We ran r2SCAN on tetragonal Y<sub>2</sub>Ni<sub>4</sub>RuGe<sub>3</sub> (yttrium nickel ruthenium germanide) [P-4m2] and found that its relative change in magnetic moment per unit volumetric strain, (dM/M)/(dV/V) is 1.86 and its bulk modulus (K) is 141 GPa. We ran r2SCAN on Mo2FeNi3 [P63/mmc] and found that its formation energy from the elements is 0.00 eV/atom. When tetragonal intermetallic Y<sub>2</sub>CoAl<sub>8</sub> [P4/mmm] is calculated with r2SCAN, the interband contribution to ε<sub>2</sub> at 3 eV is 20 and the interband contribution to ε<sub>2</sub> at 5 eV is 9.4. When Hf3ZrN4 [Pm-3m] is calculated with r2SCAN, the N(E<sub>F</sub>) including spin-orbit coupling is 0.31 per eV per atom and the cohesive energy per atom with spin-orbit coupling (SOC) is 7.24 eV/atom. We ran r2SCAN+rVV10 on monoclinic C<sub>12</sub>H<sub>8</sub>CdCl<sub>2</sub>N<sub>2</sub> [C2/c] and found that its hole effective mass at 10° from the c axis is 5.3 m0, its effective hole mass along a direction tilted 10° from the normal to the b–c plane is 12 m0 and its effective mass of holes in the b direction is 28 m0. We ran r2SCAN on Pd12Cu3Ag [P4/mmm] and found that its formation energy from the elements is -0.05 eV/atom. When monoclinic C<sub>5</sub>H<sub>4</sub>Br<sub>2</sub>S<sub>4</sub> [P2<sub>1</sub>/c] is calculated with r2SCAN+rVV10, the electron density-of-states effective mass is 7.3 m0, the effective DOS N<sub>c</sub> (T = 300 K) is 4.9e+20 per cm³, the energy separation between the two lowest conduction bands is 0.00 eV, the hole mass is 5.2 m0, the hole density-of-states effective mass is 6.9 m0 and the N<sub>V</sub> (300 K) is 4.5e+20 per cm³. When rhombohedral Cs<sub>6</sub>RaI<sub>8</sub> (cesium radium iodide) [R-3] is calculated with r2SCAN+rVV10, the energy above the convex hull is 52 meV per atom, the cohesive energy is 3.00 eV/atom, the theoretical density is 4.15 g/cm³ and the spin-orbit-corrected formation energy per atom is -1.789 eV/atom. We ran r2SCAN+rVV10 on Sr3Pd2Sb3 [Cmcm] and found that its interband contribution to ε<sub>2</sub> at 0.5 eV is 13, its interband contribution to ε<sub>2</sub> at 0.75 eV is 12, its interband contribution to ε<sub>2</sub> at 1 eV is 9.1, its interband contribution to ε<sub>2</sub> at 1.25 eV is 7.7, its interband contribution to ε<sub>2</sub> at 1.5 eV is 12 and its interband contribution to ε<sub>2</sub> at 2 eV is 13. We ran r2SCAN on hexagonal Zr<sub>6</sub>PtAs<sub>2</sub> (zirconium platinum arsenide) [P-62m] and found that its volume is 20.2 Å^3/atom. When orthorhombic PbCd<sub>2</sub>O<sub>4</sub> (lead cadmium oxide) [Pbam] is calculated with r2SCAN shifted to the HSE06 gap, the refractive index along the a axis at 589 nm is 2.50, the refractive index at 589 nm for light polarized along b is 2.62 and the c-axis refractive index at 589 nm is 2.62. When orthorhombic LuIrSi (lutetium iridium silicide) [Pnma] is calculated with r2SCAN, the stiffness matrix element C<sub>11</sub> is 275 GPa, the stiffness matrix element C<sub>12</sub> is 84.3 GPa, the stiffness matrix element C<sub>13</sub> is 126 GPa, the stiffness matrix element C<sub>22</sub> is 286 GPa, the stiffness matrix element C<sub>23</sub> is 139 GPa and the stiffness matrix element C<sub>33</sub> is 257 GPa. When orthorhombic intermetallic MgRhIn<sub>3</sub> [Cmcm] is calculated with r2SCAN, the Rh 4d partial density of states at the Fermi level per eV per Rh atom is 0.38, the In 5s partial density of states at the Fermi level per eV per In atom is 0.11 and the In 5p partial density of states at the Fermi level per eV per In atom is 0.31. When monoclinic VMnSi<sub>4</sub> (vanadium manganese silicide) [C2/m] is calculated with r2SCAN, the electric field gradient (EFG) V<sub>zz</sub> at vanadium nuclei is -4.56 ×10²¹ V/m², the quadrupole asymmetry parameter for vanadium is 0.30, the absolute value of eQV_zz/h at the vanadium nucleus is 5.73 MHz, the highest ν<sub>NQR</sub>(V) is 1.22 MHz, the electric field gradient (EFG) V<sub>zz</sub> at manganese nuclei is -1.62 ×10²¹ V/m² and the quadrupole asymmetry parameter for manganese is 0.67. When tetragonal intermetallic HfNiRh<sub>2</sub> [P4/mmm] is calculated with r2SCAN, the interband contribution to ε<sub>2</sub> at 3 eV is 26 and the interband contribution to ε<sub>2</sub> at 5 eV is 9.3. We ran r2SCAN on Ba4SnGe [C2/c] and found that its volume is 45.0 Å^3/atom.